Calculated properties

| compound | system | functional | remark | ⁶⁷Zn quadrupolar coupling constant C_Q [MHz] |
|---|---|---|---|---|
| low-density amorphous structure of InGaZnO₄ at 5.53 grams per cubic centimetre | Zn atom (bonded to 4 O; 3.78 Å from the defect) at interstitial H (charge -1; as H on metal; nearest metals Zn at 1.7 Å, Zn at 1.7 Å, Ga at 3.3 Å, Zn at 3.5 Å and In at 3.7 Å) | HSE06 on r2SCAN geometries | such values missed their lab check; a learned potential made the glass; usually not the lowest form at this charge | 29.3 |